{"compound": "AlB5N6", "space_group": "R3", "system": "at 6 GPa", "method": "DFT (PBEsol)", "volumetric change [%]": -1.724}
{"compound": "ordered Ba₀.₅Sr₀.₅HfO₃", "space_group": "P4/mmm", "system": "at 9 GPa", "method": "r2SCAN meta-GGA", "volumetric change [%]": -4.484}
{"compound": "Ba2FeTaO6", "space_group": "P4/mmm", "system": "at 6 GPa", "method": "DFT (PBEsol)", "volumetric change [%]": -4.045}
{"compound": "NaLaZr₂O₆", "space_group": "P4/mmm", "system": "at 8 GPa", "method": "DFT (PBE)", "volumetric change [%]": -4.542}
{"compound": "ordered ZnIn₀.₅Al₁.₅O₄", "space_group": "R3̄m", "system": "at 12 GPa", "method": "r2SCAN meta-GGA", "volumetric change [%]": -5.463}
{"compound": "In2PSb", "space_group": "R3m", "system": "at 6 GPa", "method": "DFT (PBE)", "volumetric change [%]": -9.885}
{"compound": "PbSiP₂", "space_group": "R3m", "system": "at 4 GPa", "method": "PBE+D3(BJ)", "remark": "doubtful: the k-mesh, or the interpolation on it, may be too coarse", "volumetric change [%]": -10.93}
{"compound": "ordered In₀.₄Ga₀.₆P₀.₂As₀.₈", "space_group": "R3m", "system": "at 4 GPa", "method": "DFT (PBEsol)", "volumetric change [%]": -5.325}